Simulation summary

| formula | space group | case | functional | remark | highest zone-center phonon frequency [cm⁻¹] |
|---|---|---|---|---|---|
| InAl3P2Sb2 | Cm | on the lattice of GaAl3P2Sb2 | PET-OMat-S (machine-learned potential) | without LO-TO splitting | 443 |
| HfZr$_3$Ag$_2$ | P4mm, no. 99 | - | r²SCAN | without LO-TO splitting | 205 |
| Co2N | Pnnm | +1.8% shear strain between [001] and [100] | GGA-PBEsol | without LO-TO splitting | 633 |
| HfTi$_4$Se$_{10}$ | P$\bar{3}$m1, no. 164 | - | rVV10 | without LO-TO splitting | 285 |
| CsCl-type LaIn | - | - | optB88-vdW | without LO-TO splitting | 103 |
| Ba$_2$CaO$_3$ | C2/c, no. 15 | shear strain of +1.2% between the [001] and [010] directions | GGA-PBEsol | without LO-TO splitting | 551 |
| ZrIrCuZn | I-4m2 | - | PET-OMat-S (machine-learned potential) | without LO-TO splitting | 222 |
| Ti$_2$Li | I4/mmm, no. 139 | - | HSE | without LO-TO splitting | 314 |